| Crystal | Symmetry | Theory | Result |
|---|---|---|---|
| Bi₂Po₂S | R3̄m, rhombohedral | r2SCAN+rVV10 shifted to the HSE06 gap | n⊥c (λ = 589 nm) 6.27; index of refraction along c at a wavelength of 589 nm 6.06 |
| Hf₂NiSb | P2₁/m, monoclinic | DFT (r2SCAN) | N(EF) with SOC 0.68 per eV per atom |